DFT results

formula  symmetry  functional  density of states at the Fermi level [per eV per atom]
Ac2PtZn3  Pmm2, #25  DFT (r2SCAN)  0.66
VMnFe4  P2/c, #13  DFT (r2SCAN)  0.64
YFe4P2  P42/mnm, #136  DFT (r2SCAN)  0.49
Ca4PdGa3  Pmm2, #25  DFT (r2SCAN)  0.51
Tl2Ni2O5  P4/mmm, #123  r2SCAN+U  0.29
Ca2Au2Ga  Immm, #71  DFT (r2SCAN)  0.46
MgZr5In6  C2/m, #12  DFT (r2SCAN)  0.50
LaMgPd2Ga  I-4m2, #119  DFT (r2SCAN)  0.54
ScZrIrCu  F-43m, #216  DFT (r2SCAN)  0.72
SrRhBi2  P4/nmm, #129  r2SCAN+rVV10  0.46
Cu2Au4Zn  I4/mmm, #139  DFT (r2SCAN)  0.23
inverse perovskite Ti3InC  -  DFT (r2SCAN)  0.63